KNaSe (P4/nmm) by PBEsol => elastic Debye temperature 219.3 K
α-Sn, -1.6% uniaxial strain along [001] by PBEsol => density of states within about 0.2 eV of the Fermi level 0.065 states/eV per atom, energy relative to the unstrained cell 1.267 meV/atom, uniaxial stress, positive in tension -0.637 GPa
AuInCl₄ (R3̄m) by PBE+D3(BJ) => density 5.043 g/cm³, mean distance to the nearest neighbour 2.310 Å, lattice constant a 5.536 Å, lattice constant c 16.88 Å, mean distance from the Au site to its 2 nearest neighbours 2.339 Å
SiGe5N8 (Cc) by LDA => calculated band gap 2.77 eV